Compound  Symmetry  Case  Theory  Remark  Result
C3NNb6  R3, no. 146  -  PET-MAD-S 1.6 (machine-learned potential)  -  volume per atom 13 Å³/atom
Au2InZr3  P4/mmm, no. 123  -1% uniaxial strain along [001]  DFT-r2SCAN  doubtful  energy relative to the unstrained structure 0.384 meV per atom